## Cs2Hg2Br2I3Cl [Pm], -0.8% uniaxial strain along [001]
evGW0@r2SCAN results
calculated electronic band gap: 4.21 eV

## Hf₂TiRu [P4/mmm, #123], +1.5% biaxial strain in the (001) plane, other dimensions held
rVV10 results
calculated electronic band gap: 0.00 eV